Within r²SCAN+rVV10, rubidium lead bromide (RbPb3Br7) [C2/m] is found to have an energy of formation of -1.20 eV per atom.
Within DFT-r2SCAN, intermetallic LaZn2Al [Amm2] is found to have an energy of formation of -0.39 eV per atom.